| Crystal | Symmetry | System | Theory | Result |
|---|---|---|---|---|
| CuNiFe$_{2}$ | P4/mmm, no. 123 | (111) slab | r²SCAN | work function 4.87 eV |
| MoCeO$_{3}$ | Pnma, no. 62 | - | r²SCAN+U | bulk modulus 180 GPa |
| Ba$_{2}$OTe | Cmcm, no. 63 | - | r²SCAN | net moment 0.00 μB/atom |
| C2CaCo2Lu | P-4m2, no. 115 | - | r²SCAN | density 6.50 g/cm³; cohesive energy 5.36 eV/atom; states at Fermi level 0.525 per eV per atom |
| MnO2 | Pbcn | - | r²SCAN+U+rVV10 | net moment 0.00 μB/atom |
| KNaTiF6 | F-43m | - | r²SCAN | density 2.66 g/cm³; energy above competing phases 11 meV/atom; cohesive energy 4.81 eV/atom |
| MgGaAt5 | C2/m | - | r²SCAN+rVV10 | energy above competing phases 8 meV/atom |
| Ga$_{3}$CuV$_{4}$ | P-4m2, no. 115 | - | r²SCAN | largest atomic moment 1.33 μB; magnetisation 0.00 T; size of the spin polarisation at Fermi level 0.00 %; lead of parallel spins over the best other order -81.7 meV per magnetic atom |
| GaBAs$_{2}$ | I-42d, no. 122 | - | r²SCANh | volume 17.6 Å³/atom |
| WSiC$_{2}$ | P6$_{3}$/mmc, no. 194 | - | r²SCAN | energy of formation 0.24 eV/atom |
| NaZnBi | Pnma | - | r²SCAN+rVV10 | volume 24.9 Å³/atom |
| WZn$_{2}$O$_{5}$ | C2, no. 5 | - | r²SCAN | calculated least direct gap 1.74 eV |
| FeSc2TaS6 | P21/m | - | r²SCAN+rVV10 | volume 19.6 Å³/atom |
| Ru$_{3}$Ba$_{2}$O$_{9}$ | I23, no. 197 | double counting: following, bands: r2scan, kelvin: 600 | r²SCAN+DMFT at 600 K, paramagnetic | paramagnet's gap by DMFT 0.0 eV; lasting local moment by DMFT 1.12 μB; instantaneous local moment by DMFT 1.94 μB |
| In$_{2}$Ge$_{2}$Te$_{5}$ | Imm2, no. 44 | - | r²SCAN+rVV10 | energy of formation -0.17 eV/atom |
| IrRuO$_{5}$ | Cmc2$_{1}$, no. 36 | - | r²SCAN+rVV10 | volume 11.1 Å³/atom |
| CrCuF$_{8}$ | P-1, no. 2 | - | r²SCAN+U+rVV10 | bulk modulus 26 GPa |
| AlCdSbSe | Cc, no. 9 | (110) slab | r²SCAN+rVV10 | surface energy 0.60 J/m2 |
| Fe3As2 | P-6m2 | - | r²SCAN+rVV10 | largest atomic moment 2.80 μB; magnetisation 1.25 T; size of the spin polarisation at Fermi level 40 %; lead of parallel spins over the best other order 34.6 meV per magnetic atom |
| Ir$_{3}$Ca | P-3m1, no. 164 | - | r²SCAN | energy of formation -0.35 eV/atom |
| Ag$_{3}$V$_{4}$Ba$_{3}$ | C2/m, no. 12 | - | r²SCAN | net moment 0.06 μB/atom |
| Al$_{2}$ZnSiN$_{4}$ | Imma, no. 74 | - | r²SCAN | energy of formation -1.22 eV/atom |
| MoZrAlS$_{5}$ | R-3m, no. 166 | - | r²SCAN+rVV10 | size of the spin polarisation at Fermi level 61 % |
| Be$_{2}$CaP$_{2}$ | P-3m1, no. 164 | - | HSE | calculated band gap 1.38 eV |